[BLYP] LiAuAl₂Se₄ in No. 121: elastic constant C33 = 58.84 GPa, elastic constant C44 = 22.27 GPa, Poisson's ratio (Hill average) = 0.304, longitudinal speed of sound in a polycrystal = 3.847 km/s, transverse speed of sound in a polycrystal = 2.041 km/s, elastic Debye temperature = 229.6 K